DFT results

gaseous TiF4⁻ (doublet, anion of: titanium tetrafluoride) was studied in ωB97X-D3(BJ), where its zero-point energy equals 0.199 eV, its lowest harmonic wavenumber equals 119 cm-1 and its highest harmonic wavenumber equals 625 cm-1. Within ωB97X-D3(BJ), gaseous GaMe(OSiH3)⁺ (singlet, cation of: methyl(siloxo)gallium) is found to have a zero-point energy of 1.802 eV.